Calculated properties

Formula, Method, Remark, Energy barrier for the surface reaction from the adsorbed initial state [eV]
reaction Ru(Cp)* → Ru* + (Cp)* on Ru(10-11), r2SCAN+rVV10//rev-vdW-DF2, "the same calculation in rev-vdW-DF2 missed its lab check; the saddle has no imaginary mode on a rigid slab; the barrier may be too low, as DFT didn't follow the whole path; DFT didn't follow the whole path", 0.74
"H-transfer step from adsorbed CHCHCHCHCCH to the Mo(111) surface, CHCHCHCHCCH* → CHCCHCHCCH* + H*", r2SCAN+rVV10//rev-vdW-DF2, the same calculation in rev-vdW-DF2 missed its lab check, 0.17